Simulation summary

Compound	Symmetry	Functional	Result
C18H8N5S2	P21/m	r2SCAN+rVV10	net magnetization 0.011 T; Fermi-level spin polarization 45 %
Sr₂Gd₂Ge₂O	#139	r2SCAN meta-GGA	net magnetization 0.89 T; Fermi-level spin polarization 80 %
YScAs	#139	r2SCAN meta-GGA	net magnetization 0.23 T; Fermi-level spin polarization -15 %
NaPuSnCl₆	#163	r2SCAN+U	net magnetization 0.22 T
NaPuO(AsO₄)	#15	r2SCAN+U	net magnetization 0.38 T
Co₂Pt	#141	r2SCAN meta-GGA	net magnetization 1.32 T; Fermi-level spin polarization -77 %
CeRuGeH₂	#63	r2SCAN meta-GGA	net magnetization 0.15 T; Fermi-level spin polarization 53 %
Zr₂CuAl₃	#194	r2SCAN meta-GGA	net magnetization 0.16 T; Fermi-level spin polarization -16 %
VNi12Zn3	P4/mmm	r2SCAN meta-GGA	net magnetization 0.25 T; Fermi-level spin polarization -67 %
Sr₂PtInO₆	#14	r2SCAN meta-GGA	net magnetization 0.087 T; Fermi-level spin polarization -84 %
Eu₃ReO₆(BO₃)	#173	r2SCAN meta-GGA	net magnetization 1.24 T; Fermi-level spin polarization 100 %
Fe₃Pd₈	#12	r2SCAN meta-GGA	net magnetization 0.90 T; Fermi-level spin polarization -50 %
CuNiAuO₄	#74	r2SCAN+U	net magnetization 0.29 T; Fermi-level spin polarization 60 %
Fe3NiPt6	P21/m	r2SCAN meta-GGA	net magnetization 1.10 T; Fermi-level spin polarization -49 %
FrRu₂O₈	#166	r2SCAN meta-GGA	net magnetization 0.055 T; Fermi-level spin polarization 100 %
Fe₂ZnC	#160	r2SCAN meta-GGA	net magnetization 0.87 T; Fermi-level spin polarization -8 %
AcNpTiO₆	#149	r2SCAN+U	net magnetization 0.17 T
BaNi6P2	P4/mmm	r2SCAN meta-GGA	net magnetization 0.16 T; Fermi-level spin polarization -30 %
AcInPuO₆	#163	r2SCAN+U	net magnetization 0.16 T
Ti₆Mn₅Rh	#71	r2SCAN meta-GGA	net magnetization 0.24 T; Fermi-level spin polarization -73 %
Sr₂InMoO₆	#14	r2SCAN+U	net magnetization 0.088 T
NpZn₃P₃	#194	r2SCAN meta-GGA	net magnetization 0.34 T; Fermi-level spin polarization 100 %
TiCuSn4	P4/mcc	r2SCAN meta-GGA	net magnetization 0.11 T; Fermi-level spin polarization -8 %
Cs₂RbPu₃F₁₂	#166	r2SCAN meta-GGA	net magnetization 0.40 T